Within harmonic transition-state theory on rev-vdW-DF2, the dissociation of adsorbed BHBr2 into adsorbed BHBr and Br on Mo(321) (remark: this method missed its lab check on barriers) is found to have a log10 of the rate constant of the forward reaction in s⁻¹ at 200 °C of 12.6, a log10 of the rate constant of the forward reaction in s⁻¹ at 300 °C of 12.6, a log10 of the rate constant of the forward reaction in s⁻¹ at 400 °C of 12.6, a log10 kb (s⁻¹ per site, unit coverages) at 300 °C of 2.3 and a log10 of the reactive sticking probability at 300 °C of 0.0.